Formula; Symmetry; Case; Functional; Remark; Result
gas-phase diatomic FeO dissociating to Fe + O; -; -; ωB97M-V//ωB97X-D3(BJ); not checked against measurements; BDE at 0 K 3.81 eV
second transition state in the aqueous cleavage of the Si-O bond of SiF3-OSiH3 (a cluster model of SiO2) by acid hydrolysis with H3O⁺; -; "3 further explicit waters, etchant at 1 mol/L, associative path; at this point: H transfer"; ωB97M-V/SMD//B3LYP-D4; -; "Wiberg index of the scissile Si–O bond to the leaving group 0.70; IAO-derived charge of the silicon center 2.03 e; IAO partial charge of the leaving oxygen atom -1.03 e"
vertical heterostructure of MoS2, WS2 and MoS2 monolayers stacked AbA BaB AbA from the bottom up; -; stacking sequence read from the bottom up, capital letters denote anions, lattice-matched by strain; HSE06 on r²SCAN+rVV10 geometries; not checked against measurements; calculated bandgap 1.5 eV
h-TiAl2; -; (101) top surface, current along [10-1], single crystal, fully diffuse surfaces, setting with a < b; r²SCAN + a Boltzmann size-effect model; "not checked against measurements; its bulk resistivity comes from a calculation that missed its lab check"; "resistivity at 295 K for a film thickness of 5 nm 39.5 μΩ-cm; resistivity at 295 K for a film thickness of 10 nm 28.4 μΩ-cm; resistivity at 295 K for a film thickness of 20 nm 22.5 μΩ-cm"
the first intermediate in the aqueous cleavage of the Si-F bond of Si(OH)2F-F by water; -; "3 further explicit waters, in pure water, associative path; at this point: adduct"; B3LYP-D4/C-PCM; -; d(Si–F) for the bond to the leaving group 1.634 Å
amorphous Al2O3 with 7.2×10¹⁴ OH/cm²; -; 2,2,6,6-tetramethyl-3,5-heptanedione (enol) adsorbed, at a gas pressure of 10 Pa, in a 2.22 nm² simulation cell; transition-state theory on r²SCAN+rVV10; "not checked against measurements; one patch of a glass that a learned potential made; the slab has a lower form"; log10(equilibrium coverage) of the molecularly adsorbed species at 250 °C, as a fraction of sites and with reactions neglected -1.7
L10 GaTi; P4/mmm; -; PBEsol + Boltzmann transport; the same calculation in r2SCAN missed its lab check; "electron-phonon resistivity at 673 K along [100] 29.9 μΩ-cm; electron-phonon resistivity at 673 K along [001] 65.9 μΩ-cm; orientationally averaged phonon-limited resistivity at 673 K 36.6 μΩ-cm"
gas-phase reaction Ti(OEt)4 + H2S → Ti(OEt)3(SH) + EtOH; -; -; ωB97M(2)//PBE0-D3(BJ); "not checked against measurements; the saddle lies below the separated products; the barrier from the reactants' complex may be much higher"; HTS − ΣH(separated reactants) at 298 K, one step 23.2 kJ/mol
gas-phase reaction Zr(OMe)4(PH3) → Zr(OMe)4 + PH3; -; -; CCSD(T)//PBE0-D3(BJ); not checked against measurements; bond strength as the dissociation enthalpy at T = 298 K 11.0 kJ/mol
Sn_6 cluster on the clean distorted cubic TaN(100) surface; -; lowest-energy structure found, unreacted with the surface; r²SCAN+rVV10; "this method missed its lab check; the slab's magnetism may be an artefact; a cluster reacted with the surface in this method; a soft, vacancy-free slab, unlike the real crystal"; "cluster binding energy per atom vs. separated adatoms on the surface (positive = bound) 0.03 eV; ΔE for detaching one adatom to infinite separation on the surface 0.10 eV; energy released per atom on forming the adsorbed cluster from free gas-phase atoms (positive if exothermic) 3.59 eV; reaction energy for dissociation into adsorbed fragments of 4 and 2 atoms 0.53 eV; reaction energy for dissociation into adsorbed fragments of 3 and 3 atoms 0.70 eV"
reaction NH* + O* → OH* + N* on Si-terminated CoSi2(111) precovered with 16.1 Si per nm²; -; 1.12 nm² surface supercell; RPBE//rev-vdW-DF2; -; "reaction barrier referenced to the separately adsorbed reactants 0.33 eV; ΔETS relative to the clean surface (gas-phase reference for both) 0.09 eV"
H-decorated O vacancy near the interface of amorphous SiO2 on amorphous InGaZnO4 (interface model 2); -; 0.4 angstroms inside the SiO2 (amorphous) from interface 1; r2SCAN; "one site in one model; includes a wider rearrangement of the stack; the passivant doesn't stay bonded at the defect; binding against interstitial H probably comes from the glass's unlike sites, not an attraction; an unsure charge correction; its depth differs with its charge; not checked against measurements"; binding energy relative to interstitial H 5.0 Å into amorphous SiO2, bound positive, midgap Fermi level of amorphous InGaZnO4 1.55 eV
substrate-free Hf0.5Zr0.5O2 film 4 cation layers thick, cut parallel to the (001) plane of the tetragonal P42/nmc crystal; -; indexing cell: 3.6 × 3.6 × 5.2 Å, cation order: alternating Hf/Zr planes, H2O coverage: 2 per 26 Å² cell on each face; PBEsol on r²SCAN+rVV10 geometries; "the same calculation in r2SCAN+rVV10 missed its lab check; it may have no barrier to the lower form; only metastable"; "surface energy γ (mean of both faces, relative to the crystal and free H2O at 0 K) -0.1 J m⁻²; ΔE_ads per H2O vs. the bare slab (exothermic if negative) -1.208 eV"
gas-phase dissociation GaMeI2⁻ → GaI2 + CH3⁻; -; -; ωB97M-V//ωB97X-D3(BJ); not checked against measurements; ΔE of dissociation at 0 K 4.38 eV
bixbyite indium oxide; Ia-3; Mg_In–F_O, charge +1, spin 1/2, on the In site with 6 O at a mean 2.18 Å, about C1 symmetry, nucleus: In with 6 O at 2.13 to 2.30 Å, 4.83 Å from the atom with the most spin; r²SCAN on HSE06 geometries; the isotropic part lacks core polarization; "Fermi contact hyperfine parameter a of ¹¹⁵In -64.2 MHz; axial hyperfine parameter b for indium-115 (with A∥ = a + 2b) 1.77 MHz"
a-SiO2 (normal density, bond-switching model); -; reaction Si-O + HF → Si-F + H-O of one molecule with one Si-O bond, for cleavage of one 1.62 Å bond selected for a low transition-state energy, where the attacked Si has 4 O neighbors and the departing O has 2 Si neighbors, with an Si–O–Si angle of 122°; r²SCAN+rVV10; "this method missed its lab check on reaction energies; the glass is a bond-switching model; the attacked bond doesn't fully break"; net reaction energy E_rxn (reference: molecule in vacuum and empty glass matrix, negative values favorable) -0.60 eV
low-density non-crystalline InGaZnO4 (mass density 4.75 g/cm³); -; "In atom (with a share of the trapped electrons; neighbours O at 2.04, 2.10 and 2.10 Å; nearest metal Zn at 2.79 Å; 1.73 Å from the defect) at an O vacancy (charge 0; the missing O was bonded to 2 In and 1 Ga; nearest metals In at 1.7 Å, Ga at 1.7 Å, In at 1.8 Å, Zn at 3.4 Å and In at 3.8 Å)"; r2SCAN; "not checked against measurements; a learned potential made the glass; with the core hole its sign may differ"; "initial-state In 1s core-level binding energy shift relative to the In average in the defect-free film 0.34 eV; initial-state In 1s core-level binding energy shift relative to the same atom in the defect-free structure 0.49 eV"
solid In(C11H24N3)3 (C11H24N3 has SMILES CCN(CC)C(=NC(C)C)[N-]C(C)C); -; crystal of discrete molecules packed in C2/c, 2 f.u. in the primitive cell; rev-vdW-DF2; -; "density 1.185 g cm⁻³; unit cell dimension along the unique axis 12.747 Å"
aqueous cleavage of the Si-O bond of Si(CH3)3-OSi(OH)3 (a cluster model of a silylated oxide or low-k film) by water (helped by NH3); -; direct mechanism with no adduct intermediate, 3 additional explicit waters, etchant concentration 1 mol/L; LC-ωPBE-D3(BJ)/SMD//B3LYP-D4; "this method missed its lab check; the change with temperature is unreliable"; log₁₀(k_TST/s⁻¹) per bond (80 °C, [etchant] = 1 M) -2.2
gas-phase reaction Ir(acac)(cod) → Ir(CH3)(cod) + CH3C(O)CHCO; -; acac: acetylacetonate, cod: 1,5-cyclooctadiene; transition-state theory on CCSD(T)//PBE0-D3(BJ) with Lindemann falloff; "the same calculation in ωB97M-V missed its lab check on main-group rates; the saddle lies below the separated products; a bond opens before this saddle, over an unknown barrier"; upper-limit log10 k (k in s⁻¹) at 300 °C with 100 Pa of N2 as bath gas -7.2
reaction TaF5(g) + Si2H6(g) → Ta(SiH3)F4(g) + SiH3F(g); -; -; PBE0-D3(BJ)//ωB97X-D3(BJ); not checked against measurements; enthalpy of reaction at 298 K 52.9 kJ/mol
amorphous oxide of In and Zn in the atomic ratio 1:1; -; O atom (bonded to 1 In and 3 Zn at 1.90 to 2.17 Å), defect-free, melt-quenched sample 2; r2SCAN; "such values missed their lab check; a learned potential made the glass"; "¹⁷O C_Q 4.33 MHz; quadrupolar asymmetry parameter ηQ 0.13"
neutral Li atom interacting with a neutral Ge atom in vacuum; -; lowest electronic state found, relative to the separated-atom limit; scalar-relativistic ωB97M-V; not checked against measurements; "two-body interaction energy at 1.3 Å separation 6.857 eV; two-body interaction energy at 1.4 Å separation 4.735 eV; two-body interaction energy at 1.5 Å separation 3.149 eV; two-body interaction energy at 1.6 Å separation 1.668 eV; two-body interaction energy at 1.8 Å separation -0.203 eV; two-body interaction energy at 2 Å separation -1.127 eV"
monoclinic Bi2Rh; -; r²SCAN meta-GGA geometry, axes labelled c, a, b from longest to shortest; LAK + Boltzmann transport with a constant relaxation time; "the same calculation in r2SCAN missed its lab check on Hall coefficients for a constant mean free path; so anisotropic that a polycrystal's value can lie far from the mean"; 295 K ordinary Hall coeff. (low field, avg. over directions, − for electrons, + for holes) -1.43 ×10⁻¹⁰ m³/C
formation of HCl* and H* from H2* and Cl* on the Si-terminated IrSi (011) facet in the b < a < c cell setting; -; -; harmonic transition-state theory on r²SCAN+rVV10//rev-vdW-DF2; the same calculation in rev-vdW-DF2 missed its lab check on barriers; "base-10 logarithm of the per-site forward rate constant in s⁻¹ at 200 °C and unit coverages 0.5; base-10 logarithm of the per-site forward rate constant in s⁻¹ at 300 °C and unit coverages 2.1; base-10 logarithm of the per-site forward rate constant in s⁻¹ at 400 °C and unit coverages 3.1; log10 of the reverse rate coefficient in s⁻¹ per surface site at 300 °C, for unit coverages of the reacting species 9.9"
Si(110), with one H on each top Si atom; -; (tert-butyl)phosphine adsorbed, 1.25 nm² cell; r²SCAN+rVV10; not checked against measurements; ΔE_ads for the molecularly adsorbed state (negative = stable) -0.29 eV
the reaction SiI* + H* → HI* + Si* on Si-terminated tetragonal WSi2(112); -; -; rev-vdW-DF2; not checked against measurements; energy change of the surface reaction, each species adsorbed on its own 1.33 eV
polar orthorhombic (space group No. 29) HfO2 co-substituted with Y (6.25% of cation sites) and Gd (6.25% of cation sites) plus compensating O-site vacancies (3.12% of O sites); -; stress-free, Hf28Y2Gd2O62 SQS supercell, one configuration; LDA; "not checked against measurements; 4f levels left out"; calculated bandgap (counting any defect levels) 3.8 eV
H3O⁺-assisted cleavage of the Mo–O bond by HF in water for the MoO2(OH)-OMoO2OH cluster model of MoO3; -; 3 additional explicit water molecules, 1 M preassociated etchant, incoming ligand binds to the metal first; r²SCAN-D4/SMD//B3LYP-D4; "this method missed its lab check; rough, as its top isn't a saddle; B3LYP-D4 and ωB97M-V disagree, so the saddle may be misplaced; the metal has fewer neighbors than in many solids, so may react far more easily than its film; the metal may hold too few waters; ωB97M-V's barriers on metals are below measured ones; forms with a further bridge, which can be much lower, were left out"; "free energy of activation ΔG_act (25 °C, max. rise from reactants or any prior minimum) 29.0 kJ/mol; log10 of the Eyring rate constant per bond (s⁻¹) at 25 °C and 1 M preassociated etchant 7.7"
gaseous HfCl3(NCO)⁺; -; doublet, cation of: trichloro(isocyanato)hafnium; ωB97X-D3(BJ); -; "minimum center–ligand bond length r(Hf–Cl) 2.277 Å; longest Hf–Cl distance from the central atom to a ligand 2.282 Å; internuclear separation R(Hf–N) 2.216 Å; smallest Cl–Hf–Cl bond angle 114 deg; max. bond angle Cl-Hf-Cl 115 deg; Cl-Hf-N bond angle (min.) 95 deg"
vapor-phase ligand metathesis of HfCl4 with AlI3 giving HfCl3I and AlClI2; -; -; collision-limit rate theory on PW6B95-D3(BJ)//ωB97X-D3(BJ); "not checked against measurements; no saddle was found, and the real rate may be far lower"; "log10 of an upper limit on the rate constant (cm³ molecule⁻¹ s⁻¹) at 100 °C in the high-pressure limit -10.0; log10 of an upper limit on the rate constant (cm³ molecule⁻¹ s⁻¹) at 200 °C in the high-pressure limit -9.9; log10 of an upper limit on the rate constant (cm³ molecule⁻¹ s⁻¹) at 300 °C in the high-pressure limit -9.8; log10 of an upper limit on the rate constant (cm³ molecule⁻¹ s⁻¹) at 400 °C in the high-pressure limit -9.8"
hydrogen interstitial defect in a-In-Ga-O, In/Ga = 1/5; -; 180-atom supercell, sample 6, EF at the CBM, referenced to ½H2; r2SCAN; "a learned potential made the glass; not checked against measurements"; "E_form (q = +1, most stable site) -1.00 eV; E_form at the most stable site (q = -1, hydride only for q = -1) 0.87 eV"